Sr2CoSbO6 (#139) | r2SCAN+U | mean Bader basin volume (Sr): 15.9 Å³ | mean Bader basin volume (Co): 7.3 Å³ | mean Bader basin volume (Sb): 8.4 Å³ | mean Bader basin volume (O): 12.7 Å³